AgAlGeO₄ (I-4) was studied in r²SCAN, where its m* of holes parallel to the (001) plane equals 3.3 m0 and its c-axis hole mass mh,c equals 17 m0.

Within r2SCAN+rVV10, FOP (Pna2₁) is found to have a c-axis hole mass mh,c of 0.55 m0, a hole effective mass along [100] of 1.2 m0 and a hole effective mass along the b axis of 6.6 m0.

O₁₂Pb₃Yb₄ (P-1) was studied in r²SCAN, where its hole effective mass along a direction 12° from [1−11] equals 5.5 m0 and its hole effective mass along a direction 7° from [111] equals 8.7 m0.

Se₂TeY₂ (Immm) was studied in r2SCAN+rVV10, where its c-axis hole mass mh,c equals 0.34 m0, its hole effective mass along [100] equals 0.62 m0 and its hole effective mass along the b axis equals 1.8 m0.

O₁₂Pu₃Rb₂Ti (R-3m) was studied in r²SCAN, where its m* of holes parallel to the (001) plane equals 2.5 m0.

B₉Cs₄Se₉ (P-1) was studied in r2SCAN+rVV10, where its hole effective mass along a direction 2° from [01−1] equals 0.98 m0, its hole effective mass along a direction 12° from [111] equals 2.0 m0 and its hole effective mass along a direction 13° from [1−1−1] equals 4.9 m0.

C₁₄H₈Cd₃N₁₀S₆ (P-1) was studied in r2SCAN+rVV10, where its hole mass 12° off the (010) normal equals 6.1 m0 and its hole band mass in a direction inclined at 10° to [100] equals 22 m0.

Ba3Ga2Te6 (C2/c) was studied in r2SCAN+rVV10, where its hole effective mass at 8° from the normal to the ab plane equals 0.39 m0, its hole effective mass along the b axis equals 1.2 m0 and its hole band mass in a direction inclined at 8° to [100] equals 1.4 m0.

AgGaSe₄Si (I-4) was studied in r2SCAN+rVV10, where its m* of holes parallel to the (001) plane equals 0.91 m0 and its c-axis hole mass mh,c equals 1.7 m0.

KP15 (P-1) was studied in r2SCAN+rVV10, where its hole effective mass along a direction 7° from [1−10] equals 1.7 m0, its hole effective mass along a direction 11° from [111] equals 5.4 m0 and its hole effective mass along a direction 13° from [10−1] equals 11 m0.

Within r2SCAN+rVV10, K2ZnS2 (Ibam) is found to have a hole effective mass along [100] of 2.8 m0, a hole effective mass along the b axis of 3.1 m0 and a c-axis hole mass mh,c of 4.6 m0.

MnO₈S₂ (R3) was studied in r2SCAN+U, where its m* of holes parallel to the (001) plane equals 35 m0 and its c-axis hole mass mh,c equals 22 m0.

Within r2SCAN+rVV10, Na₃Pr₂TbTe₆ (C2/m) is found to have a hole effective mass along [100] of 0.49 m0, a hole effective mass along the b axis of 0.49 m0 and an out-of-plane hole effective mass (⊥ ab) of 1.4 m0.

Within r²SCAN, Ba₂EuO₆Pu (P2₁/c) is found to have a valence-band hole effective mass at an angle of 9° to the reciprocal axis a* of 8.9 m0, a hole effective mass along the b axis of 11 m0 and a hole effective mass at 9° from the c axis of 17 m0.

Within r²SCAN, Cs₃F₇La (Cm) is found to have a hole effective mass along [100] of 1.4 m0, an out-of-plane hole effective mass (⊥ ab) of 21 m0 and a hole effective mass along the b axis of 29 m0.

Within r²SCAN, H₆RuTh (R-3m) is found to have a m* of holes parallel to the (001) plane of 2.8 m0 and a c-axis hole mass mh,c of 5.2 m0.

Within r²SCAN, O₅PTeTl (P-1) is found to have a hole effective mass at 21° from the c axis of 1.9 m0, a hole band mass in a direction inclined at 26° to [100] of 3.9 m0 and a hole mass 18° off the (010) normal of 8.1 m0.

C₇H₇NO₃ (P-1) was studied in r2SCAN+rVV10, where its hole effective mass at 6° from the c axis equals 6.8 m0, its valence-band hole effective mass at an angle of 9° to the reciprocal axis a* equals 20 m0 and its hole mass 12° off the (010) normal equals 40 m0.

AlBaHPb (P3m1) was studied in r2SCAN+rVV10, where its m* of holes parallel to the (001) plane equals 0.14 m0 and its c-axis hole mass mh,c equals 0.87 m0.

RbAsPo2 (R-3m) was studied in r2SCAN+rVV10, where its m* of holes parallel to the (001) plane equals 0.59 m0 and its c-axis hole mass mh,c equals 9.3 m0.

Ag2CmO4 (C2/c) was studied in r²SCAN, where its hole effective mass at 21° from the normal to the ab plane equals 1.4 m0, its m*h (∥ [10−1]) equals 9.2 m0 and its hole effective mass along the b axis equals 44 m0.

Within r²SCAN, GaBF4 (I-42m) is found to have a m* of holes parallel to the (001) plane of 4.4 m0 and a c-axis hole mass mh,c of 2.1 m0.

Within r2SCAN+rVV10, BaSrMgSbP (Cmc21) is found to have a hole effective mass along [100] of 0.24 m0, a hole effective mass along the b axis of 1.5 m0 and a c-axis hole mass mh,c of 1.8 m0.

NiO₆Pt₂Zn (Cmmm) was studied in r2SCAN+U, where its hole effective mass along [100] equals 1.1 m0, its c-axis hole mass mh,c equals 1.1 m0 and its hole effective mass along the b axis equals 1.3 m0.